First-principles data

crystal	symmetry	functional	result
SmMgGa	P-62m	HSE06	S (undoped, τ ∝ 1/DOS, 300 K) 3 μV K⁻¹; S (undoped, τ ∝ 1/DOS, 600 K) 3 μV K⁻¹; S (undoped, τ ∝ 1/DOS, 900 K) 2 μV K⁻¹
Rb2Hg7	P-3m1, trigonal	PBEsol + SOC	electrical resistivity along the a axis at room temperature 51 μΩ·cm; c-axis resistivity at room temperature 56 μΩ·cm